DFT results

Task: estimate the band alignment (HSE06, as a correction to r2SCAN+rVV10) result for the (001) surface of Sr2Pr2NiCrO8 (Amm2) (remark: the crystal distorts in a learned potential; 4f levels left out).
Answer: limiting barrier from silicon by HSE06 -1.21 eV, barrier for holes from silicon by HSE06 at the most stable face -1.21 eV and barrier for electrons from silicon by HSE06 at the most stable face 1.84 eV